DFT results

Task: estimate the HSE06 on r2SCAN geometries result for an O atom (neighbours Zn at 1.97 Å (which has 5 O), Zn at 2.03 Å (4 O), Zn at 2.04 Å (4 O), Zn at 2.06 Å (4 O), Zn at 2.50 Å (5 O); 2.85 Å from the defect) at an O vacancy holding one H (charge -1; as H on metal; the missing O was bonded to 4 Zn; nearest metals Zn at 1.7 Å, Zn at 1.8 Å, Zn at 2.3 Å, Zn at 3.2 Å and Zn at 3.4 Å) in amorphous In-Zn-O with In:Zn = 1:2 (remark: such values missed their lab check; a learned potential made the glass; it may ionize in a larger cell; metals trap two of the electrons, and in HSE06 such forms are almost never as stable as charge +1; includes a lasting rearrangement of the glass).
Answer: ¹⁷O quadrupolar coupling constant C_Q -2.32 MHz and electric-field-gradient (EFG) asymmetry η 0.26

Q: What does r²SCAN give for an O atom (bonded to 1 In and 2 Ga; 3.32 Å from the defect) at an O vacancy holding two H (charge 0; as two H on metals; the missing O was bonded to 1 In and 2 Ga; nearest metals Ga at 1.8 Å, In at 2.2 Å, Ga at 2.4 Å, Ga at 3.4 Å and Ga at 3.8 Å) in amorphous In-Ga-Zn oxide (In:Ga:Zn = 2:3:1) (remark: such values missed their lab check; a learned potential made the glass)?
A: The ¹⁷O quadrupolar coupling constant C_Q is 2.85 MHz and the electric-field-gradient (EFG) asymmetry η is 0.63.

Task: estimate the LAK on r2SCAN geometries result for an O atom (bonded to 2 In and 2 Ga; 2.52 Å from the defect) at interstitial H (charge -1; as H on metal; nearest metals Ga at 1.7 Å, In at 1.9 Å, In at 2.9 Å, In at 3.2 Å and Ga at 3.6 Å) in amorphous In-Ga oxide (In:Ga = 2:1) (remark: such values missed their lab check; a learned potential made the glass; usually not the lowest form at this charge).
Answer: ¹⁷O quadrupolar coupling constant C_Q -2.16 MHz

Q: What does LAK on r2SCAN geometries give for an O atom (bonded to 2 Ga and 1 Zn; 3.94 Å from the defect) at an O vacancy with one H 2.6 Å away (charge -1; as H on metal; the missing O was bonded to 3 Ga; the metals nearest to the vacant site are Ga at 1.4 Å, Ga at 1.6 Å, Ga at 2.2 Å, Ga at 3.4 Å and Zn at 3.4 Å) in amorphous Ga-Zn oxide (Ga:Zn = 2:1) (remark: such values missed their lab check; a learned potential made the glass; metals trap two of the electrons; the sign means little, as η is near 1)?
A: The ¹⁷O quadrupolar coupling constant C_Q is -3.79 MHz.

Task: estimate the LAK on r2SCAN geometries result for an O atom (neighbours Ga at 1.82 Å (which has 4 O), In at 2.11 Å (6 O), In at 2.30 Å (5 O); 3.31 Å from the defect) at an O vacancy holding one H (charge +1; as H on metal; the missing O was bonded to 4 In; nearest metals In at 2.0 Å, In at 2.0 Å, In at 2.3 Å, In at 3.6 Å and In at 3.6 Å) in amorphous indium gallium zinc oxide with an atomic ratio of In:Ga:Zn = 5:1:3 (remark: such values missed their lab check; a learned potential made the glass).
Answer: ¹⁷O quadrupolar coupling constant C_Q 5.31 MHz and electric-field-gradient (EFG) asymmetry η 0.62

Task: estimate the LAK on r2SCAN geometries result for an O atom (bonded to 1 Ga and 2 Zn at 1.84 to 1.92 Å) in amorphous Ga-Zn-O with Ga:Zn = 1:1 (defect-free, quenched sample 4) (remark: such values missed their lab check; a learned potential made the glass).
Answer: ¹⁷O quadrupolar coupling constant C_Q 4.54 MHz

Task: estimate the r2SCAN with semicore states result for an O atom (bonded to 2 In and 1 Ga at 1.90 to 2.18 Å) (the higher in coupling of 2 such) in amorphous In-Ga-O with In:Ga = 3:1 (defect-free, quenched sample 8) (remark: such values missed their lab check; a learned potential made the glass).
Answer: ¹⁷O quadrupolar coupling constant C_Q 4.80 MHz

Task: estimate the LAK on r2SCAN geometries result for an O atom (bonded to 3 Ga; 2.45 Å from the defect) (the higher in coupling of 2 such) at interstitial H (charge -1; as a hydroxyl; nearest metals Ga at 2.5 Å, Ga at 2.6 Å, Ga at 3.1 Å, Ga at 3.1 Å and Ga at 3.2 Å) in non-crystalline Ga2O3 (remark: such values missed their lab check; a learned potential made the glass; metals trap two of the electrons; includes a lasting rearrangement of the glass).
Answer: ¹⁷O quadrupolar coupling constant C_Q 6.51 MHz

Task: estimate the LAK on r2SCAN geometries result for an O atom (bonded to 4 In; 2.88 Å from the defect) at an O vacancy holding one H (charge -1; as H on metal; the missing O was bonded to 3 In; nearest metals In at 1.9 Å, In at 2.0 Å, In at 2.4 Å, In at 3.0 Å and Ga at 3.5 Å) in amorphous In-Ga-Zn oxide (In:Ga:Zn = 3:2:1) (remark: such values missed their lab check; a learned potential made the glass; metals trap two of the electrons, and in HSE06 such forms are almost never as stable as charge +1).
Answer: ¹⁷O quadrupolar coupling constant C_Q -2.62 MHz

Q: What does r2SCAN with semicore states give for an O atom (bonded to 4 In at 2.18 to 2.28 Å) (the higher in coupling of 2 such) in non-crystalline In2O3 (defect-free, quenched sample 5) (remark: such values missed their lab check; a learned potential made the glass; the sign means little, as η is near 1)?
A: The ¹⁷O quadrupolar coupling constant C_Q is 2.44 MHz.

Task: estimate the HSE06 on r2SCAN geometries result for an O atom (bonded to 3 Ga; 3.16 Å from the defect) at an O vacancy holding two H (charge +2; as one H on metal and a hydroxyl; the missing O was bonded to 1 In, 1 Ga and 1 Zn; nearest metals Ga at 2.0 Å, In at 2.2 Å, Zn at 2.2 Å, Ga at 3.2 Å and Ga at 3.8 Å) in amorphous In-Ga-Zn oxide (In:Ga:Zn = 1:4:1) (remark: such values missed their lab check; a learned potential made the glass).
Answer: ¹⁷O quadrupolar coupling constant C_Q 6.29 MHz

Q: What does r²SCAN give for an O atom (bonded to 2 In and 2 Zn; 3.02 Å from the defect) at an O vacancy holding one H (charge +1; as H on metal; the missing O was bonded to 4 Zn; nearest metals Zn at 1.9 Å, Zn at 2.0 Å, Zn at 2.1 Å, Zn at 2.1 Å and Zn at 3.5 Å) in amorphous In-Zn oxide (In:Zn = 1:5) (remark: such values missed their lab check; a learned potential made the glass)?
A: The ¹⁷O quadrupolar coupling constant C_Q is 2.54 MHz and the electric-field-gradient (EFG) asymmetry η is 0.65.

Q: What does r²SCAN give for an O atom (bonded to 3 Ga and 1 Zn; 2.55 Å from the defect) at an O vacancy with one H 2.9 Å away (charge -1; as H on metal; the missing O was bonded to 3 Ga; the metals nearest to the vacant site are Ga at 1.5 Å, Ga at 1.6 Å, Ga at 2.1 Å, Ga at 3.1 Å and Ga at 3.5 Å) in amorphous Ga-Zn-O with Ga:Zn = 5:1 (remark: such values missed their lab check; a learned potential made the glass; metals trap two of the electrons)?
A: The ¹⁷O quadrupolar coupling constant C_Q is 2.25 MHz and the electric-field-gradient (EFG) asymmetry η is 0.51.

Q: What does r2SCAN with semicore states give for an O atom (bonded to 1 In and 2 Ga at 1.82 to 2.08 Å) in amorphous In-Ga-O with In:Ga = 1:1 (defect-free, quenched sample 8) (remark: such values missed their lab check; a learned potential made the glass)?
A: The ¹⁷O quadrupolar coupling constant C_Q is 5.01 MHz.

Task: estimate the HSE06 on r2SCAN geometries result for an O atom (bonded to 1 In, 1 Ga and 1 Zn; 2.83 Å from the defect) at an O vacancy with one H 3.8 Å away (charge -1; as H on metal; the missing O was bonded to 3 Ga; the metals nearest to the vacant site are Ga at 1.4 Å, In at 2.1 Å, Zn at 2.4 Å, Ga at 3.3 Å and Ga at 3.4 Å) in amorphous In-Ga-Zn oxide (In:Ga:Zn = 1:3:2) (remark: such values missed their lab check; a learned potential made the glass; metals trap two of the electrons, and in HSE06 such forms are almost never as stable as charge +1).
Answer: ¹⁷O quadrupolar coupling constant C_Q 5.04 MHz

Q: What does HSE06 on r2SCAN geometries give for an O atom (bonded to 1 In and 2 Ga; 1.94 Å from the defect) at interstitial H (charge -1; as a hydroxyl; nearest metals Zn at 2.6 Å, Ga at 2.7 Å, In at 2.7 Å, In at 2.7 Å and Zn at 3.1 Å) in amorphous indium gallium zinc oxide with an atomic ratio of In:Ga:Zn = 2:1:1 (remark: such values missed their lab check; a learned potential made the glass; it may ionize in a larger cell; metals trap two of the electrons, and in HSE06 such forms are almost never as stable as charge +1)?
A: The ¹⁷O quadrupolar coupling constant C_Q is 5.37 MHz.

Q: What does LAK on r2SCAN geometries give for an O atom (bonded to 2 In, 1 Ga and 1 Zn; 3.99 Å from the defect) at interstitial H (charge +1; as a hydroxyl; nearest metals Zn at 2.5 Å, In at 2.6 Å, In at 2.7 Å, Zn at 2.9 Å and In at 3.1 Å) in amorphous indium gallium zinc oxide with an atomic ratio of In:Ga:Zn = 2:1:2 (remark: such values missed their lab check; a learned potential made the glass)?
A: The ¹⁷O quadrupolar coupling constant C_Q is -1.62 MHz.

Task: estimate the r²SCAN result for an O atom (bonded to 3 In and 1 Zn; to 2 In and 1 Zn without the defect; 3.84 Å from the defect) at an O vacancy (charge 0; the missing O was bonded to 4 In; nearest metals In at 1.7 Å, In at 2.4 Å, In at 2.5 Å, In at 2.8 Å and Zn at 3.7 Å) in amorphous In-Zn oxide (In:Zn = 2:1) (remark: such values missed their lab check; a learned potential made the glass; includes a lasting rearrangement of the glass).
Answer: ¹⁷O quadrupolar coupling constant C_Q -2.32 MHz and electric-field-gradient (EFG) asymmetry η 0.63

Q: What does HSE06 on r2SCAN geometries give for an O atom (bonded to 2 In and 1 Zn; 3.82 Å from the defect) at an O vacancy (charge 0; the missing O was bonded to 3 In and 1 Zn; nearest metals In at 2.0 Å, In at 2.1 Å, Zn at 2.5 Å, In at 2.7 Å and Zn at 2.9 Å) in amorphous indium gallium zinc oxide with an atomic ratio of In:Ga:Zn = 3:1:1 (remark: such values missed their lab check; a learned potential made the glass; it may ionize in a larger cell)?
A: The ¹⁷O quadrupolar coupling constant C_Q is 6.29 MHz.

Q: What does r²SCAN give for an O atom (bonded to 2 In and 2 Zn; 3.89 Å from the defect) at an O vacancy holding one H (charge +1; as H on metal; the missing O was bonded to 3 In; nearest metals In at 2.1 Å, In at 2.3 Å, In at 2.5 Å, Zn at 3.4 Å and In at 3.5 Å) in amorphous In-Ga-Zn oxide (In:Ga:Zn = 5:1:6) (remark: such values missed their lab check; a learned potential made the glass)?
A: The ¹⁷O quadrupolar coupling constant C_Q is 6.38 MHz and the electric-field-gradient (EFG) asymmetry η is 0.03.

Q: What does r²SCAN give for an O atom (bonded to 4 Zn; 3.16 Å from the defect) at an O vacancy holding two H (charge +2; as one H on metal and a hydroxyl; the missing O was bonded to 1 Ga and 3 Zn; nearest metals Ga at 1.8 Å, Zn at 1.9 Å, Zn at 2.5 Å, Ga at 3.2 Å and Zn at 3.2 Å) in amorphous Ga-Zn-O with Ga:Zn = 1:5 (remark: such values missed their lab check; a learned potential made the glass)?
A: The ¹⁷O quadrupolar coupling constant C_Q is 1.94 MHz and the electric-field-gradient (EFG) asymmetry η is 0.73.

Q: What does HSE06 on r2SCAN geometries give for an O atom (bonded to 2 In and 2 Zn; 2.90 Å from the defect) at two interstitial H from a split H2 (charge 0; as one H on metal and a hydroxyl; the metals nearest to either H are Zn at 1.7 Å, Zn at 1.8 Å, Zn at 2.2 Å, In at 2.6 Å and In at 2.8 Å) in amorphous indium gallium zinc oxide with an atomic ratio of In:Ga:Zn = 2:1:3 (remark: such values missed their lab check; a learned potential made the glass)?
A: The ¹⁷O quadrupolar coupling constant C_Q is 1.29 MHz.

Q: What does r²SCAN give for an O atom (bonded to 2 In and 2 Zn; 3.14 Å from the defect) at an O vacancy (charge +2; the missing O was bonded to 2 In and 2 Zn; nearest metals Zn at 2.2 Å, Zn at 2.2 Å, Ga at 2.7 Å, In at 2.8 Å and In at 2.9 Å) in amorphous In-Ga-Zn oxide (In:Ga:Zn = 1:1:4) (remark: such values missed their lab check; a learned potential made the glass; the sign means little, as η is near 1)?
A: The ¹⁷O quadrupolar coupling constant C_Q is 3.35 MHz and the electric-field-gradient (EFG) asymmetry η is 0.97.

Q: What does r²SCAN give for an O atom (bonded to 2 Ga and 1 Zn; 2.88 Å from the defect) at interstitial H (charge -1; as H on metal; nearest metals In at 1.9 Å, In at 2.1 Å, Ga at 2.3 Å, Ga at 2.6 Å and In at 2.8 Å) in amorphous indium gallium zinc oxide with an atomic ratio of In:Ga:Zn = 10:1:1 (remark: such values missed their lab check; a learned potential made the glass; usually not the lowest form at this charge)?
A: The ¹⁷O quadrupolar coupling constant C_Q is 3.76 MHz and the electric-field-gradient (EFG) asymmetry η is 0.76.